An O atom (neighbours Zn at 1.95 Å (which has 5 O), Zn at 1.99 Å (4 O), Zn at 2.15 Å (4 O), In at 2.15 Å (6 O); 3.72 Å from the defect) at an O vacancy holding one H (charge -1; as H on metal; the missing O was bonded to 1 In, 1 Ga and 2 Zn; nearest metals Ga at 1.9 Å, Zn at 2.0 Å, In at 2.2 Å, Zn at 2.7 Å and Ga at 3.5 Å) in amorphous InGaZnO4 of low density (5.53 g/cm³) was studied in HSE06 on r²SCAN geometries (remark: such values missed their lab check; a learned potential made the glass; it may ionize in a larger cell; metals trap two of the electrons, and in HSE06 such forms are almost never as stable as charge +1; the sign means little, as η is near 1), where its nuclear quadrupole coupling constant C_Q of ¹⁷O equals 1.90 MHz and its EFG asymmetry parameter η equals 0.98.